{"formula": "Na3Ca3GaP4", "sg": "P63mc, No. 186", "case": "T = 300 K", "xc": "r2SCAN", "frequency below which heat is carried (50%) [cm-1]": 45, "frequency below which heat is carried (90%) [cm-1]": 156}
{"formula": "Ba3Ca3As4P2", "sg": "P-62m, No. 189", "xc": "r2SCAN+rVV10", "rms displacement at 298 K (Ba, c) [Å]": 0.100, "rms displacement at 298 K (Ba, perpendicular to c) [Å]": 0.102, "rms displacement at 298 K (Ca, c) [Å]": 0.112, "rms displacement at 298 K (Ca, perpendicular to c) [Å]": 0.107, "rms displacement at 298 K (As, c) [Å]": 0.098, "rms displacement at 298 K (As, perpendicular to c) [Å]": 0.118}
{"formula": "Ca3AsBr3", "sg": "Pm-3m, No. 221", "xc": "r2SCAN+rVV10", "highest phonon frequency [cm-1]": 262, "highest longitudinal phonon frequency at gamma [cm-1]": 259, "mean phonon frequency [cm-1]": 133, "Debye temperature of the mean phonon frequency [K]": 256, "widest phonon gap [cm-1]": 0, "zero point energy [meV/atom]": 24.8}
{"formula": "CeHf3O8", "sg": "P1, No. 1", "case": "electron carriers", "xc": "r2SCAN+SOC", "remark": "The electrons are so heavy that they may hop rather than move in bands, which the calculation assumes", "Seebeck coefficient at 300 K (doping 1e+18 per cm³) [μV/K]": -810, "Seebeck coefficient at 300 K (doping 1e+19 per cm³) [μV/K]": -612, "Seebeck coefficient at 300 K (doping 1e+20 per cm³) [μV/K]": -413, "Seebeck coefficient at 300 K (doping 1e+21 per cm³) [μV/K]": -210}
{"formula": "Zn2Al2S5", "sg": "P21, No. 4", "case": "T = 600 K", "xc": "r2SCAN", "cubic forces at classical thermal displacements percent of harmonic": 25, "four phonon percent of heat carrying phonons scattering": 13, "tunnelling percent of conductivity": 5}
{"formula": "La3MnAlS7", "sg": "P63, No. 173", "xc": "r2SCAN and HSE06", "remark": "signs depend on the cell's orientation", "piezoelectric strain coefficient (d14) [pC/N]": -1.4, "piezoelectric strain coefficient (d15) [pC/N]": 2.5, "piezoelectric strain coefficient (d31) [pC/N]": 16.7, "piezoelectric strain coefficient (d33) [pC/N]": -49.0}
{"formula": "Zr5AlSn3", "sg": "P63/mcm, No. 193", "xc": "r2SCAN", "superconducting temperature at other mu star (0.10) [K]": 1.5, "superconducting temperature at other mu star (0.16) [K]": 0.39}
{"formula": "Ge3SeS2", "sg": "P21/m, No. 11", "case": "positive charge carriers (holes)", "xc": "HSE06+SOC", "Seebeck coefficient at 600 K (doping 1e+18 per cm³) [μV/K]": 562, "Seebeck coefficient at 600 K (doping 1e+19 per cm³) [μV/K]": 365, "Seebeck coefficient at 600 K (doping 1e+20 per cm³) [μV/K]": 179, "Seebeck coefficient at 600 K (doping 1e+21 per cm³) [μV/K]": 57}
{"formula": "Tl6TeO12", "sg": "R-3", "case": "at 300 K", "xc": "r2SCAN", "cubic forces at classical thermal displacements percent of harmonic": 16, "four phonon percent of heat carrying phonons scattering": 13, "tunnelling percent of conductivity": 15}
{"formula": "SrSnTeO6", "sg": "P312, No. 149", "xc": "r2SCAN", "rms displacement along one axis at 0 K (Sr) [Å]": 0.041, "rms displacement along one axis at 0 K (Sn) [Å]": 0.032, "rms displacement along one axis at 0 K (Te) [Å]": 0.030, "rms displacement along one axis at 0 K (O) [Å]": 0.056}
{"formula": "LaNiZnSn2", "sg": "P4/nmm, No. 129", "xc": "r2SCAN", "resistivity rise at 300 K [% per K]": 0.35, "resistivity at 77 K [μΩ cm]": 4.3, "resistivity of 8nm wire along best of three axes at 300 K [μΩ cm]": 36, "current weighted mean free path at 300 K [nm]": 9.9, "Drude lifetime at 300 K [fs]": 14, "electronic thermal conductivity by Wiedemann Franz at 300 K [W/(m K)]": 34}
{"formula": "CaMg2F6", "sg": "C2/m", "xc": "r2SCAN", "highest phonon frequency [cm-1]": 623, "highest longitudinal phonon frequency at gamma [cm-1]": 623, "mean phonon frequency [cm-1]": 298, "Debye temperature of the mean phonon frequency [K]": 571, "widest phonon gap [cm-1]": 0, "zero point energy [meV/atom]": 55.4}
{"formula": "DyWO4Cl", "sg": "C2/m, No. 12", "case": "T = 300 K", "xc": "r2SCAN", "frequency below which heat is carried (50%) [cm-1]": 41, "frequency below which heat is carried (90%) [cm-1]": 210}
{"formula": "hexagonal K3Bi", "sg": "P63/mmc", "xc": "r2SCAN and r2SCAN+rVV10", "static dielectric constant": 11.8}
{"formula": "Ca4SbAsO", "sg": "I4mm, No. 107", "xc": "r2SCAN", "volume [Å³ per atom]": 24.3}
{"formula": "enargite-type copper thiophosphate", "case": "electron carriers", "xc": "r2SCAN+SOC", "Seebeck coefficient at 900 K (doping 1e+18 per cm³) [μV/K]": -742, "Seebeck coefficient at 900 K (doping 1e+19 per cm³) [μV/K]": -550, "Seebeck coefficient at 900 K (doping 1e+20 per cm³) [μV/K]": -352, "Seebeck coefficient at 900 K (doping 1e+21 per cm³) [μV/K]": -159}